Computed values

According to PBEsol on HSE06 geometries, the (V(B)–N(B)) defect complex in h-boron nitride (at the measured lattice, charge 0, spin 1/2, about Cs symmetry, nucleus: B with 3 N at 1.39 to 1.47 Å, 1.39 Å from the atom with the most spin) has an isotropic hyperfine parameter a for ¹¹B of -4.99 MHz, a ¹¹B anisotropic hyperfine constant b (A∥ = a + 2b) of 3.40 MHz, a nuclear quadrupole coupling constant of ¹¹B of 3.37 MHz and a local spin population from Voronoi analysis of 0.001 electrons.